DFT results

| formula | symmetry | functional | result |
|---|---|---|---|
| TaRuSi | P-62m | r2SCAN | minimum Ru–Si interatomic distance 2.42 angstrom; minimum Ta–Si interatomic distance 2.67 angstrom |
| TiPd$_{2}$In$_{2}$ | Pmmn | r2SCAN | mean Bader charge on titanium atoms 1.46 e; mean Bader charge on palladium atoms -1.08 e; mean Bader charge on indium atoms 0.35 e |